DFT results

Compound	Case	Method	Remark	Classical capture barrier from the configuration-coordinate curves (hole capture at charge +1) [eV]	Marcus capture barrier (hole capture at charge +1) [eV]
baddeleyite-type hafnium dioxide	Hg_Hf center, μ_tot(q = +2) = 0 μB, μ_tot(q = +1) = 1 μB	DD-r2SCAN	the host also self-traps holes; such barriers missed their lab check, and real ones can be far lower	0.01	0.00